Computed values

With TPSS, we obtain for ordered Sn0.4375Ge0.125Si0.4375 (P3m1, #156) a density of states within about 0.4 eV of the Fermi level of 0.162 states/eV per atom.